Computed values

formula & space group & case & observed & functional & remark & result \\
\hline
ZrTaFeAl$_{3}$ & R3m & - & - & PBEsol & - & energy of formation -0.38 eV/atom \\
ZrSi & Pm-3m & - & ZrSi (phase not stated): formation enthalpy -160 kJ/mol & PBEsol & - & energy of formation -0.43 eV/atom \\
AgCo4Sn & F-43m & - & - & MACE-MPA-0 (machine-learned potential) & - & bulk modulus 144 GPa \\
CaLa$_{2}$Cd$_{3}$ & P4/mmm & - & - & r2SCAN & - & density of states within about 0.2 eV of the Fermi level 0.901 states/eV per atom \\
Co$_{2}$CuSi$_{2}$ & P4/mbm & - & - & PBEsol & - & lowest optical phonon at the zone centre (negative if imaginary) 42.93 cm⁻¹; resistivity from phonons at 300 K (in the basal plane) 12.99 μΩ cm; resistivity from phonons at 300 K (along c) 14.72 μΩ cm; electron-phonon coupling constant λ 0.140; electrons' mean free path at 300 K 14.81 nm \\
NbAu4 & I4/m & -0.8% uniaxial strain along [001] & - & HSE06 & - & lowest optical phonon at the zone centre (negative if imaginary) 81.89 cm⁻¹ \\
zincblende BeS & F$\bar{4}$3m & -1% [001] uniaxial strain & unstrained BeS (F-43m): band gap 5.5 eV & M06-SX & - & calculated band gap 4.06 eV \\
TaV$_{5}$Sn$_{6}$ & Immm & - & - & PBEsol & - & bulk modulus 124 GPa \\
Sn$_{2}$Ge$_{3}$Se$_{2}$TeS$_{2}$ & Cm & - & - & LDA & doubtful: it includes the strain energy of another functional's geometry & energy of formation -0.29 eV/atom \\
MoPt2Ag & P4/mmm & - & - & TPSS & doubtful: it includes the strain energy of another functional's geometry & energy of formation -0.23 eV/atom \\
Ba$_{2}$GeAl & R3m & - & - & HISS & - & volume 39.2 Å³/atom \\
SrCaNCl & P63mc & - & - & PET-MAD-S 1.6 (machine-learned potential) & without LO-TO splitting & top optical phonon 485 cm-1 \\
Ta$_{4}$NbW & C2/m & +1.6% (010) biaxial strain & - & r2SCAN & - & lowest optical phonon at the zone centre (negative if imaginary) 105.3 cm⁻¹ \\
SrCaWMoO$_{8}$ & I$\bar{4}$ & - & - & PBEsol & doubtful & hole mass (harmonic mean over directions) 2.286 m_e \\
MnIr$_{2}$Al$_{3}$ & P4/mmm & - & - & HSE06 & doubtful: it relaxed to a cell whose proportions differ from the given one's by over 8% & density of states within about 0.2 eV of the Fermi level 0.241 states/eV per atom; spin polarisation near the Fermi level -53.17 %; shear modulus (Hill average) 96.66 GPa; Young's modulus (Hill average) 237.4 GPa; elastic constant C11 361.3 GPa; elastic constant C12 74.78 GPa \\
Ni3N & P-6m2 & - & - & PBEsol & - & net moment 0.14 μB/atom \\